When Nb4Ru (space group R-3m) is calculated with G0W0 from r2SCAN, the hot-electron lifetime at 2 eV (G0W0) is 10.0 fs, the inelastic mean free path (IMFP) of 2 eV electrons from G₀W₀ is 3.6 nm, the inelastic mean free path (IMFP) of 5 eV electrons from G₀W₀ is 0.8 nm, the G0W0 quasiparticle lifetime of holes 2 eV below the Fermi level is 5.6 fs and the G0W0 hole inelastic mean free path at 2 eV is 1.5 nm.
When Li2SrMg2 (space group R-3m) is calculated with G0W0 from r2SCAN, the hot-electron lifetime at 2 eV (G0W0) is 4.0 fs, the inelastic mean free path (IMFP) of 2 eV electrons from G₀W₀ is 1.6 nm, the inelastic mean free path (IMFP) of 5 eV electrons from G₀W₀ is 0.6 nm, the G0W0 quasiparticle lifetime of holes 2 eV below the Fermi level is 2.2 fs and the G0W0 hole inelastic mean free path at 2 eV is 1.3 nm.
We ran G0W0 from r2SCAN on Mo5B3 (space group I4/mcm) and found that its hot-electron lifetime at 2 eV (G0W0) is 6.4 fs, its inelastic mean free path (IMFP) of 2 eV electrons from G₀W₀ is 1.7 nm, its inelastic mean free path (IMFP) of 5 eV electrons from G₀W₀ is 0.6 nm, its G0W0 quasiparticle lifetime of holes 2 eV below the Fermi level is 14.1 fs and its G0W0 hole inelastic mean free path at 2 eV is 3.9 nm.
When SrCdSb2 (space group P4/nmm) is calculated with G0W0 from r2SCAN (remark: a lower bound), the hot-electron lifetime at 2 eV (G0W0) is 32.9 fs and the inelastic mean free path (IMFP) of 2 eV electrons from G₀W₀ is 14.7 nm.
When HgSn2Bi2 (space group I4/mmm) is calculated with G0W0 from r2SCAN, the hot-electron lifetime at 2 eV (G0W0) is 10.8 fs, the inelastic mean free path (IMFP) of 2 eV electrons from G₀W₀ is 6.5 nm, the inelastic mean free path (IMFP) of 5 eV electrons from G₀W₀ is 1.29 nm, the G0W0 quasiparticle lifetime of holes 2 eV below the Fermi level is 10.4 fs and the G0W0 hole inelastic mean free path at 2 eV is 5.7 nm.
When Sr3Ir (space group Cmcm) is calculated with G0W0 from r2SCAN, the hot-electron lifetime at 2 eV (G0W0) is 3.8 fs, the inelastic mean free path (IMFP) of 2 eV electrons from G₀W₀ is 1.0 nm, the inelastic mean free path (IMFP) of 5 eV electrons from G₀W₀ is 0.3 nm, the G0W0 quasiparticle lifetime of holes 2 eV below the Fermi level is 5.0 fs and the G0W0 hole inelastic mean free path at 2 eV is 0.5 nm.